[r2SCAN+rVV10] α-cristobalite SiO2(101) with a single-silanol density of 4.9 nm⁻², band of the symmetric Zr-C stretch of CH bonded to two C and Zr (mixed with the skeletal bend at Zr bonded to five C, two N and O; one mode per cell) at the reacting site after the step O-SiMe3* + ZrCp(NMe2)3 → O-Zr(C5H5)(NMe2)2* + SiMe3(NMe2) (earlier: SiMe3(NMe2) binds at O-H and loses NMe2 as HNMe2), 1.6 nm² surface cell (remark: not checked against measurements; the product may have lower forms; less sure, as it couples to atoms that were held): infrared intensity per cell for polarization perpendicular to the surface = 0.4 km/mol
[rev-vdW-DF2] (0001)-oriented β-Si3N4 with 6.0 NH2 and 6.0 NH surface species per nm², band of the free N-H stretch of hydrogen-bonded NH2 bonded to Hf and Si (one mode per cell) at the reacting site before the step N-HfCl2(NH2)* + NH3 → N-HfCl(NH2)2* + HCl (earlier: HfCl4 binds at N-H and loses Cl as HCl, then NH3 replaces the grafted group's Cl with NH2, releasing HCl), 1.5 nm² surface cell (remark: not checked against measurements): infrared intensity per cell for polarization perpendicular to the surface = 10 km/mol
[r2SCAN+rVV10] H–Si(100)(2×1) with one Si–H bond per dimer atom, band of the wag of BH2 bonded to B (mixed with the wag of H bonded to two B; torsion of BH2 bonded to B; one mode per cell) at the reacting site after the step Si-H* + B2H6 → Si-B2H5* + H2, 1.2 nm² surface cell (remark: not checked against measurements; the product may have lower forms): infrared intensity per cell for polarization perpendicular to the surface = 0.9 km/mol
[GGA-PBEsol] a-InGaZnO4 with 6.9 surface OH sites per nm², band of the antisymmetric C-H stretch of CH3 bonded to Si (the lower in wavenumber of 2 such; one mode per cell) at the reacting site after the step O-H* + O-SiMe2(NMe2)* → (O)2SiMe2* + HNMe2 (earlier: SiMe2(NMe2)2 binds at O-H and loses NMe2 as HNMe2), 1.2 nm² surface cell (remark: not checked against measurements; one small patch, and a learned potential made the glass; the product may have lower forms): infrared intensity per cell for polarization perpendicular to the surface = 2.0 km/mol
[GGA-PBEsol] clean (100) face of germanium with p(2×2)-ordered buckled dimers, band of the C-H stretch of CH3 bonded to N (the lower in wavenumber of 2 such; one mode per cell) at the reacting site after the step SiMe3(NMe2) → SiMe3* + NMe2*, 1.3 nm² surface cell (remark: not checked against measurements; the product may have lower forms): infrared intensity per cell for polarization perpendicular to the surface = 0.0 km/mol